Formula, Symmetry, Theory, ΔH_mix relative to Hg4SSe2Te (Pmm2) and Zn4SSe2Te (Pmm2) [meV/atom]
ZnHg3SSe2Te, Pmm2, HSE, 6.317